Simulation summary

crystal; system; functional; remark; SD over samples of E_f,min + Em,LR, q = +1 [eV]
H at an interstitial site in low-density amorphous InGaZnO4, ρ = 4.75 g cm⁻³; EF at the CBM, referenced to ½H2; r²SCAN; "a learned potential made the glass; the activation energy is too high, to judge by measurements"; 0.16